Calculated properties

Ag2BaGeSSe3 in P1 by HSE => CBM effective mass 0.22 m_0
In6N3As2Sb in Cm by PET-MAD-S 1.6 (machine-learned potential) (remark: without LO-TO splitting) => highest Γ-point phonon frequency 533 cm⁻¹